compound, space group, case, theory, remark, result
NbBaP2O8, P-3m1, +3.38% shear strain between [0001] and [1-100], DFT (r2SCAN), "doubtful: a missing or small moment may come from starting with too little spin, or none", density of states within about 0.4 eV of the Fermi energy 0.385 states/eV per atom
Ge2Si3, Imma, -, DFT (r2SCAN), -, a 3.908 Å; b-axis length 3.910 Å; lattice parameter c 27.56 Å; ρ_calc 3.620 g/cm3; average distance from each atom to its closest neighbor 2.377 Å; shortest center-to-vertex distance in the Si coordination polyhedron 2.363 Å